Ce-doped Pca21 ZrO2, 12.5% of cation sites, with (010)-layered dopants occupying adjacent cation planes in sequence, Zr28Ce4O64 periodic cell, no epitaxial constraint, relaxed lattice / DFT (PBEsol) / mean static permittivity (at fixed strain) 30.5 / static permittivity along the long axis a (at fixed strain) 24.7 / static permittivity along b (at fixed strain) 31.4 / static permittivity along the polar axis c (at fixed strain) 35.6
t-phase HfO2 (space group P42/nmc) with 12.5 cation% Ce, zero stress, one Hf28Ce4O64 special quasirandom structure (SQS) / r2SCAN+rVV10 (remark: this method missed its lab check; the tetragonal cell is distorted, and is tetragonal only on average) / mean static permittivity (at fixed strain) 26.3 / lowest principal static permittivity (at fixed strain) 23.7 / middle principal static permittivity (at fixed strain) 27.6 / highest principal static permittivity (at fixed strain) 27.7
vacancy-compensated La-doped Hf0.5Zr0.5O2 (monoclinic, P21/c) with 6.25% La on cation sites and 1.56% vacancies on O sites, ε_xx = ε_yy = -2% referred to the polar phase's (001) plane, this phase's own lowest-energy orientation, one SQS realization, Hf15Zr15La2O63 / r2SCAN+rVV10 (remark: not checked against measurements) / mean static permittivity (at fixed strain) 18.4 / static permittivity normal to the film (at fixed strain, with its long axis along the film's normal and its twofold axis in the film's plane) 16.3 / mean optical permittivity 4.77 / lowest principal static permittivity (at fixed strain) 15.9 / middle principal static permittivity (at fixed strain) 19.2 / highest principal static permittivity (at fixed strain) 20.0
monoclinic (P21/c) HfO2 with Er on 18.8% of the cation sites and compensating vacancies on 4.69% of the O sites, stress-free, one quasi-random Hf26Er6O61 cell / DFT (LDA) / mean static permittivity (at fixed strain) 16.7 / lowest principal static permittivity (at fixed strain) 14.8 / middle principal static permittivity (at fixed strain) 17.0 / highest principal static permittivity (at fixed strain) 18.1